First-principles data

According to r²SCAN+rVV10, neutral Co_Ge (next to 3 Co, 2 Ge and 6 Pd) in CoPdGe [P-62m] (27-atom simulation cell) (remark: not the ground state) has a density of states within about 0.4 eV of the Fermi energy of 0.514 states/eV per atom, a spin polarization ratio near the Fermi energy of -60.79 %, a total magnetization of the cell of 16.54 μ_B and a maximum spin magnetic moment on a single atom of 2.117 μ_B.
According to r2SCAN, neutral La_Ca in La3CaSe4 [Pm-3m] (32-atom simulation cell) has a density of states within about 0.4 eV of the Fermi energy of 0.532 states/eV per atom.